DFT results

When a surface Ru atom (bonded to 9 Ru, and to S of the adsorbate; 0.1 Å above the adsorbate-free surface's top heavy atom) beside intact adsorbed COS on pristine Ru(0001) (at a coverage of 0.99/nm²) is calculated with RPBE ΔSCF on r2SCAN+rVV10 geometries (remark: its lab check passed, but had no case like this; at best metastable, as a reacted form is lower), the core-level Ru 3d5/2 binding energy (from the Fermi level, calibrated to one measured line) is 279.72 eV and the core-level Ru 3d5/2 binding-energy shift (relative to the substrate's own line) is -0.28 eV.